First-principles data

| Formula | Space group | Case | Theory | Remark | Result |
|---|---|---|---|---|---|
| a free-standing (111) film of 6 cation layers cut from monoclinic (P21/c) Hf0.5Zr0.5O2 | - | Hf and Zr in alternate planes, bare, doped with 2 La for Hf and 1 O vacancy per 49 Å² cell, dopants in the middle layers | r2SCAN+rVV10 | not checked against measurements | La doping energy ΔE with uptake of La2O3 (hexagonal) and release of HfO2 (monoclinic) 0.834 eV per La; absolute difference in vacuum-level step between the doped and undoped films 0.52 eV |
| diffusion of the interstitial Cu along the Σ13 (320)[001] symmetric tilt grain boundary in rock-salt TiN | - | - | RPBE | not checked against measurements | defect segregation energy with respect to bulk TiN (negative = bound) -6.34 eV |
| NbN | #187 | Mn impurity, rich limits set by the pure elements or spontaneous vacancies, ignoring other compounds | PBEsol on r2SCAN geometries | the same calculation in r2SCAN missed its lab check; this route is in doubt | equilibrium activation energy Q for diffusion via N vacancies in the Nb-rich limit, measured from its lowest-energy site 6.73 eV; equilibrium activation energy for diffusion by the N vacancy mechanism, relative to its most stable site (N-rich limit) 14.72 eV |
| tetragonal AlGaSb2 | No. 115 | bismuth at the aluminum position, alloy with ordered site occupancies, growth conditions best suited to forming the defect, μ_Bi − μ_Bi(elemental) = -0.03 eV, μ_Al − μ_Al(elemental) = -0.48 eV | r2SCAN+rVV10 with HSE06 band edges | not checked against measurements | E_f(q = +2, E_F = E_VBM) 0.67 eV; E_f(q = +1, E_F = E_VBM) 0.84 eV; E_f(q = 0, E_F = E_VBM) 1.46 eV; E_f(q = -1, E_F = E_VBM) 3.12 eV; E_f(q = -2, E_F = E_VBM) 4.54 eV; ΔH_f (E_F = E_VBM + E_g/2) 1.39 eV |
| non-crystalline CaMgSi2O6 | - | reaction Si-O + NH3 → Si-NH2 + H-O of one molecule with one Si-O bond, at one 1.6 Å bond picked as typical, with the attacked Si bonded to 4 O, and the leaving O to 1 Si, 1 Mg and 1 Ca at angles of 118° and 144° to the bond, at the transition state | r2SCAN+rVV10 | a learned potential made the glass; other bonds change too; leaves out any barrier to the bond's final parting | attacked-Si Bader charge 3.21 e; Bader charge on the leaving O atom -1.52 e; AIM charge on the nitrogen atom from the reactant molecule -1.45 e; Bader effective charge of the H atom that undergoes transfer 0.65 e |
| reaction HfCp(NH)Cl* → Hf(NH)Cl* + (Cp)* on Hf/N-terminated HfN(100) | - | - | harmonic transition-state theory on r2SCAN+rVV10//rev-vdW-DF2 | the same calculation in rev-vdW-DF2 missed its lab check on barriers; the barrier may be too low, as DFT didn't follow the whole path; a much lower path may exist; DFT didn't follow the whole path | log10 k_f(200 °C) in s⁻¹ -1.9; log10 k_f(300 °C) in s⁻¹ 0.8; log10 k_f(400 °C) in s⁻¹ 2.6; log₁₀(k_−1/s⁻¹), reverse step, per site with θ = 1 for each reacting adsorbate, T = 300 °C 2.8 |
| amorphous phase of In-Ga-Zn-O with 1:1:2 cation stoichiometry | - | O atom (bonded to 1 In and 2 Zn; 3.21 Å from the defect) at interstitial H (charge +1; as a hydroxyl; nearest metals Ga at 2.5 Å, Zn at 2.6 Å, Ga at 2.7 Å, In at 2.7 Å and In at 2.8 Å) | r2SCAN | not checked against measurements; a learned potential made the glass; includes a lasting rearrangement of the glass; without the cell's charged background, about 0.2 eV higher per unit of positive charge; with the core hole its sign may differ | initial-state contribution to the O 1s binding energy shift from the average over O atoms in the defect-free film -0.23 eV; O 1s BE shift (initial state only, same atom, defective minus pristine) 0.33 eV |
| Pca2₁ ZrO2 with Y on 6.25% and Mo on 3.12% of the cation sites | - | stress-free, one quasi-random Zr29Y2MoO64 cell, lowest unconstrained path found for polarization reversal in 32 formula units | r2SCAN+rVV10 | - | transition-state volume per cation 34.36 Å3; calculated band gap (at the transition state) 2.64 eV |
| θ-Al2O3 | #12 | Mg_{Al}–Si_{Al} center, in its lowest form at each charge | DD-r2SCAN | not checked against measurements | lowest eigenvalue of the elastic dipole tensor in charge state 0 (positive for lattice expansion) 0.4 eV; intermediate eigenvalue of the elastic dipole tensor in charge state 0 (positive for lattice expansion) 4.8 eV; P_1 in the 0 charge state (elastic dipole principal values ordered P_1 ≥ P_2 ≥ P_3, positive for dilatation of the crystal) 5.9 eV |
| OH/H-terminated Si(100)-(2×1) (one of each per dimer, all OH on the same side of the dimer row) | - | reaction O-H* + Ti(NMe2)4 → O-Ti(NMe2)3* + HNMe2 (first ligand exchange), 1.18 nm² cell | r2SCAN+rVV10 | its k-points omit Γ, so the gap may be too wide | calculated thin-slab E_g including surface states prior to reaction 1.55 eV; calculated E_LUMO − E_HOMO of the thin slab in the TS configuration (surface states counted) 1.55 eV; calculated energy gap of the reacted thin slab including surface states once any gaseous product has left 1.54 eV |
| rhombohedral BaTiO3 | R3m | Mn on Ti's site | DD-RSH-CAM | this method missed its lab check on levels | zero-phonon energy for electron capture at a centre of charge -1 3.01 eV; relaxation energy for electron capture in charge state -1 1.86 eV; mean phonon energy ħω for electron capture at q = -1 74 meV; lower bound on the Huang–Rhys factor S for electron capture in charge state -1 25.3; classical nonradiative multiphonon (NMP) barrier for electron capture in charge state -1 0.18 eV; vertical emission energy for radiative electron capture by the -1 state 1.15 eV |
| unmodified RuAl (110) surface | - | ordered monolayer of the thiol C12H10S (R-SH → RS* + ½ H2, R = biphenyl-4-yl), 3.99 molecules per nm², 2 per cell | rev-vdW-DF2 | this kind of calculation missed its lab check; r2SCAN+rVV10's magnetism here may be an artefact; such changes were mostly too negative | coating-induced work function change -1.24 eV |
| monoclinic HfO2 | #14 | Sc_{Hf}–Si_{Hf} center, in its lowest form at each charge | DD-r2SCAN | not checked against measurements | relaxation volume (charge state -2, electron reservoir at the VBM) 7.4 Å3; trace of the relaxation volume tensor for q = -2, E_F at the CBM 4.9 Å3 |
| α-cristobalite SiO2(101) with 4.9 single silanols per nm² | - | N atom (in a molecule with no bond to the surface; bonded to 2 C and Zr; one of 4 alike) of intact adsorbed Zr(NMe2)4, coverage 0.61 per nm² | HSE06 ΔSCF on r2SCAN+rVV10 geometries | not checked against measurements; at best metastable, as a reacted form is lower | ΔE_b(N 1s) vs. gas-phase Zr[N(CH3)2]4 (N bonded to 2 C and Zr) 0.69 eV |
| fluorinated m-ZrO2(-111) with 18.0 F/nm² | - | ligand transfer F* + Si(CH3)3(NMe2) → NMe2* + SiF(CH3)3, which hands NMe2 to a top Zr atom (originally bonded to 5 F and 3 O), 1.33 nm² cell | RPBE//r2SCAN+rVV10 | r2SCAN+rVV10 missed its lab check on barriers; a lower path may exist; the starting site has a lower form; the surface is metastable, as it has a lower form | E(TS) − E(adsorbed state) 1.37 eV; transition state energy with respect to the separated reactants 1.86 eV; reverse barrier height referenced to the adsorbed products 1.55 eV; overall barrier including desorption (largest rise from any state to a later one) 1.86 eV |
| InP | - | Mg_{In}–V_{P} center, in its lowest form at each charge | HSE06 | - | lowest eigenvalue of the elastic dipole tensor in charge state 0 (positive for lattice expansion) -9.9 eV; intermediate eigenvalue of the elastic dipole tensor in charge state 0 (positive for lattice expansion) -3.6 eV; P_1 in the 0 charge state (elastic dipole principal values ordered P_1 ≥ P_2 ≥ P_3, positive for dilatation of the crystal) -2.3 eV |
| MoO2Br2 adsorbed on a silicon-terminated Mo3Si(110) slab precovered with 7.4 chlorine atoms per nm² | - | 1.35 nm² cell | optB88-vdW//rev-vdW-DF2 | the same calculation in rev-vdW-DF2 missed its lab check on clean surfaces; the layer rearranges into a higher form than its reference, and a lower one may exist | adsorption energy E_ads (negative = bound) -1.46 eV |
| zircon (ZrSiO4) | - | F_{O}–N_{O} center, charge -1, spin 1/2, about Cs symmetry | DD-PBE0 on HSE06 geometries | this charge is never the stable one | total fluorine spin population 0.04 electrons; total nitrogen spin population 0.00 electrons; total oxygen spin population 0.18 electrons; total silicon spin population 0.02 electrons; total zirconium spin population 0.76 electrons |
| gas-phase dissociative electron attachment e⁻ + MgPh2 → MgPh⁻ + Ph | - | - | r2SCAN-D4//ωB97X-D3(BJ) | not checked against measurements | thermodynamic threshold energy at 0 K 1.73 eV |
| amorphous phase of In-Ga-Zn-O with 1:3:2 cation stoichiometry | - | In atom (bonded to 6 O; 3.83 Å from the defect) at an O vacancy (charge +2; the missing O was bonded to 1 In and 2 Ga; nearest metals Ga at 2.4 Å, In at 2.5 Å, Ga at 2.5 Å, Zn at 2.9 Å and Zn at 3.3 Å) | LAK on r2SCAN geometries | such values missed their lab check, which had only other elements; a learned potential made the glass; the sign means little, as η is near 1 | ¹¹⁵In nuclear quadrupole coupling constant (C_Q) 201 MHz |
| gaseous SeCl(NEt2)⁻ | - | doublet, in loosely held pieces, anion of: chloro(diethylamido)selenium | ωB97X-D3(BJ) | - | Se–Cl distance 5.845 Å; Se–N distance 1.775 Å |
| Sb atom occupying an Ru site in amorphous Ru80P20 | - | mean over sites | r2SCAN | not checked against measurements; a learned potential made the glass; some hops end in hardly any well; sites were chosen for an easy hop of the host's atom | migration energy for exchange with a neighbouring Ru vacancy 0.63 eV |
| GaAs | - | Pd_{Ga} defect, net spin 3 μB at charge 0 and 2 μB at charge -1 | DD-r2SCAN | the spin is unsure | mass-weighted structural difference ΔQ = (Σ m_i ΔR_i²)^½ between charge states 0 and -1 2.65 amu^½ Å; largest single-atom relaxation between charge states 0 and -1 0.09 Å |
| Ta | #229 | random distribution of Hf on the Ta sublattice, 3.0 per 100 lattice sites | PBEsol | - | root mean square deviation (RMSD) of atomic positions from the lattice sites 0.03 Å; largest principal lattice strain in any cell vs. the perfect crystal at the same volume (±2 points) 0.4 % |
| Ni3Si | #221 | one added atom of titanium, having taken the site of one Ni, which it pushed off | r2SCAN | - | Bader charge on Ti 1.47 e; μ(Ti) 0.02 Bohr magnetons; trace of the relaxation volume tensor 24.7 Å3; shortest Ti-Ni interatomic distance 2.48 Å; shortest Ti-Si interatomic distance 2.64 Å |
| MoC | #187 | vacancy-mediated migration of zinc, on Mo's site, paired with a vacancy of Mo | PBEsol on r2SCAN geometries | not checked against measurements; activation energies built on it missed their lab check | migration energy in the (001) plane 3.21 eV; upper bound on the migration barrier for three-dimensional diffusion 3.97 eV; maximum saddle-point energy of the dopant-moving jumps, with the lowest dopant–vacancy pair as zero 1.59 eV |
| wurtzite GaN with Sr on 8.33% of the cation sites and Zr on 8.33% of the cation sites | - | stress-free, one quasi-random Ga40Sr4Zr4N48 cell, single domain | r2SCAN+rVV10 | not checked against measurements | stiffness matrix element C11 285 GPa; stiffness matrix element C12 130 GPa; stiffness matrix element C13 105 GPa; stiffness matrix element C33 294 GPa; stiffness matrix element C44 76 GPa |
| OsSi | #221 | N_Os-derived rearranged defect | r2SCAN | not checked against measurements; a host atom left its site as it relaxed | formation energy relative to the most stable N site in the extreme Os-rich limit, where a native defect has zero formation energy 1.32 eV; formation energy relative to the most stable N site in the extreme Si-rich limit, where a native defect has zero formation energy 0.00 eV; ΔE_f relative to the most stable N site (midpoint chemical potentials) 0.00 eV |
| ZrB2 | #191 | Si_{i} diffusion | r2SCAN | not checked against measurements; may not be converged with the cell's size; a lower path may be missing | transition-state solution energy of Si, highest saddle, vs. elemental bulk Si 11.77 eV |
| amorphous Ga-Zn oxide (Ga:Zn = 1:1) | - | O atom (neighbours Ga at 1.88 Å (which has 4 O), Zn at 1.95 Å (4 O), Zn at 2.08 Å (4 O), Zn at 2.14 Å (4 O); 2.4 Å from the defect) at interstitial H (charge -1; as H on metal; nearest metals Zn at 1.6 Å, Zn at 1.8 Å, Ga at 3.1 Å, Ga at 3.1 Å and Zn at 3.3 Å) | LAK on r2SCAN geometries | such values missed their lab check; a learned potential made the glass; usually not the lowest form at this charge | ¹⁷O quadrupole coupling C_Q (eQV_zz/h) 3.36 MHz; EFG tensor asymmetry 0.58 |
| O vacancy capturing one H in amorphous In-Y-O (In:Y = 5:1) | - | mean over sites, Fermi level at the conduction band minimum, against ½O2 and ½H2 | r2SCAN | a learned potential made the glass; not checked against measurements | charged-state formation energy (q = +1) 3.26 eV |
| gallium zinc oxide (amorphous, 1 Ga per 5 Zn) | - | Zn atom (neighbours O at 1.92, 1.96, 2.00 and 2.08 Å; nearest metal Zn at 2.99 Å), defect-free, quenched sample 6 | r2SCAN | not checked against measurements; a learned potential made the glass | initial-state contribution to the Zn 1s binding energy shift from the average over Zn atoms in the defect-free film -0.17 eV |